Computed values

Formula & Space group & Method & Modulus of elasticity in shear [GPa] & E [GPa] & lab value \\
\hline
TaTcC$_{2}$ & Imm2, no. 44 & r2SCAN & 229 & 562 & - \\
KYAu$_{4}$ & P6/mmm, no. 191 & r2SCAN & 13 & 36 & - \\
Ba$_{3}$ZnRu$_{2}$O$_{9}$ & P6$_{3}$/mmc, no. 194 & r2SCAN & 53 & 138 & - \\
ordered Zn$_{2}$In$_{1.5}$Ga$_{1.5}$As$_{3}$Te$_{2}$ & P1, no. 1 & r2SCAN+rVV10 & 31 & 78 & - \\
VRe$_{2}$N$_{2}$ & P6$_{3}$/mmc, no. 194 & r2SCAN & 252 & 625 & - \\
K$_{4}$Ba$_{10}$CuNb$_{15}$O$_{50}$ & P2/m, no. 10 & r2SCAN & 49 & 123 & - \\
Na$_{5}$(CN$_{2}$)$_{2}$ & C2/m, no. 12 & r2SCAN+rVV10 & 18 & 45 & - \\
GeS & Pmmn & r2SCAN+rVV10 & 14 & 34 & - \\
MoSb$_{2}$O$_{8}$ & P2$_{1}$, no. 4 & r2SCAN & 77 & 185 & - \\
BaGe & P2$_{1}$/c, no. 14 & r2SCAN & 14 & 36 & - \\
Nb$_{2}$MoO$_{8}$ & Cmcm, no. 63 & r2SCAN+rVV10 & 52 & 140 & - \\
NaLi$_{10}$Ca$_{4}$NbSi$_{4}$S$_{20}$ & I222, no. 23 & r2SCAN+rVV10 & 21 & 55 & - \\
majindeite (Mg$_{2}$Mo$_{3}$O$_{8}$) & - & r2SCAN+U & 84 & 219 & - \\
Ti$_{3}$CO & P3$_{1}$12, no. 151 & r2SCAN & 93 & 239 & - \\
NaFeAs$_{2}$O$_{7}$ & P2$_{1}$/c, no. 14 & r2SCAN+U & 38 & 97 & - \\
orthorhombic YFeO3 & Pnma & r2SCAN+U & 91 & 236 & - \\
Mg$_{7}$Fe$_{2}$O$_{9}$ & C2/m, no. 12 & r2SCAN+U & 115 & 282 & - \\
Li$_{2}$CO$_{3}$·H$_{2}$O & P2$_{1}$/c, no. 14 & r2SCAN+rVV10 & 26 & 66 & - \\
Ca3Mg2As3 & P63/mcm & r2SCAN+rVV10 & 28 & 72 & - \\
ZnIn$_{2}$S$_{4}$ & P2$_{1}$/m, no. 11 & r2SCAN+rVV10 & 22 & 57 & - \\
BiSb$_{2}$As & R3m, no. 160 & r2SCAN+D4 & 25 & 61 & - \\
ordered LiBaMgAlGe$_{0.5}$Si$_{0.5}$N$_{4}$ & C2, no. 5 & r2SCAN & 72 & 179 & - \\
SnTe$_{3}$ & R$\bar{3}$m, no. 166 & r2SCAN & 5 & 15 & - \\
CaHf$_{2}$ZrN$_{4}$ & R$\bar{3}$m, no. 166 & r2SCAN & 162 & 390 & - \\
FeAl$_{3}$ & P4$_{2}$/mnm, no. 136 & r2SCAN & 82 & 201 & FeAl3 (C2/m): Young's modulus = 130 GPa \\
Al(IO$_{3}$)$_{3}$ & P6$_{3}$, no. 173 & r2SCAN & 24 & 61 & - \\
FeCo$_{3}$ & Pm$\bar{3}$m, no. 221 & r2SCAN & 68 & 183 & - \\
BaLa2CdSe5 & I4/mcm & r2SCAN+rVV10 & 19 & 52 & - \\
Sr$_{3}$SnI$_{2}$ & Immm, no. 71 & r2SCAN+rVV10 & 14 & 34 & - \\
Ta$_{4}$Mo$_{3}$Te$_{14}$ & P$\bar{6}$2c, no. 190 & r2SCAN+rVV10 & 15 & 39 & - \\
CsUVO$_{6}$ & P2$_{1}$/c, no. 14 & r2SCAN & 21 & 54 & - \\
CsScO$_{2}$ & P4/nmm, no. 129 & r2SCAN+rVV10 & 28 & 71 & - \\